With r²SCAN, we obtain for a (110)-oriented surface of zinc-blende GaN (d_slab = 4.9 Å) a surface energy of 2.1 J/m². With PBE+D3(BJ), we obtain for the point defect Cl_{Se} (site 2 of 3) in ordered GaTe0.25Se0.75 (space group P3m1) (dopant: Cl, 16.7%) a mean distance from the doped site to its 3 nearest neighbours of 2.686 Å and a change in volume per atom of -1.746 %. With revPBE+D3(BJ), we obtain for BaSi (space group Cmcm) (remark: doubtful) a mean Fermi velocity of 2.750 10⁵ m/s. Calculations on a neutral Pt-on-Cu antisite in PtCuAl4 (space group P4/mmm) (24-atom cell) with PBE yield a density of states within about 0.4 eV of the Fermi level of 0.361 states/eV per atom.